First-principles data

When Ru₂Si [Pnma, orthorhombic] (no deviation from stoichiometry) is calculated with RPBE + transition-state theory with r²SCAN vibrations (remark: the same calculation in r2SCAN missed its lab check on diffusion in compounds; a lower path may exist), the -d ln D/d(1/k_BT) at 300 °C, D being the net-transport (not tracer) diffusivity of Ru along a is 3.04 eV, the log10 D_Ru (cm²/s) at 100 °C, ∥ a, net transport, not tracer is -42.0, the log10 D_Ru (cm²/s) at 300 °C, ∥ a, net transport, not tracer is -27.7 and the log10 D_Ru (cm²/s) at 400 °C, ∥ a, net transport, not tracer is -23.7.
When RuAl [Pm-3m] (0.2 at.% excess Ru) is calculated with RPBE + transition-state theory with r²SCAN vibrations (remark: the same calculation in r2SCAN missed its lab check on diffusion in compounds; uses lower magnetic states in which it wasn't relaxed; a lower path may exist), the Arrhenius activation energy of the Ru net-transport diffusion coefficient (not the tracer one) at 300 °C is 3.90 eV, the base-10 logarithm of the net-transport diffusion coefficient of ruthenium, as distinct from its tracer value, in cm²/s at 100 °C is -52.6, the base-10 logarithm of the net-transport diffusion coefficient of ruthenium, as distinct from its tracer value, in cm²/s at 300 °C is -34.2 and the base-10 logarithm of the net-transport diffusion coefficient of ruthenium, as distinct from its tracer value, in cm²/s at 400 °C is -29.1.
We ran PBEsol + transition-state theory with r²SCAN vibrations on RuSi [Pm-3m, cubic] (no deviation from stoichiometry) (remark: the same calculation in r2SCAN missed its lab check on diffusion in compounds; a lower path may exist) and found that its Arrhenius activation energy of the Ru net-transport diffusion coefficient (not the tracer one) at 300 °C is 4.31 eV, its base-10 logarithm of the net-transport diffusion coefficient of ruthenium, as distinct from its tracer value, in cm²/s at 100 °C is -57.2, its base-10 logarithm of the net-transport diffusion coefficient of ruthenium, as distinct from its tracer value, in cm²/s at 300 °C is -36.9 and its base-10 logarithm of the net-transport diffusion coefficient of ruthenium, as distinct from its tracer value, in cm²/s at 400 °C is -31.3.